Calculated properties

Crystal, Space group, Method, Result
Na2VF6, C2/m, r²SCAN+U, magnetization M 0.11 μB per atom
NaGdMo2O8, I-4, r²SCAN shifted to the HSE06 gap, n(E ⊥ c) at 589 nm 2.18; RI at 589 nm (along c) 2.11
Ba4SrU3O12, C2, r²SCAN+U, strontium electric field gradient (V_zz) -2.87 ×10²¹ V/m²; (V_xx − V_yy)/V_zz at the Sr site 0.28; absolute value of eQV_zz/h at the strontium nucleus 21.2 MHz; Sr NQR frequency ν_NQR (highest line) 3.51 MHz
Sc₄C₂PS, #187, r²SCAN, reflectance (λ = 450 nm) 41 %; reflectance (λ = 550 nm) 39 %; reflectance (λ = 633 nm) 36 %; reflectance (λ = 650 nm) 36 %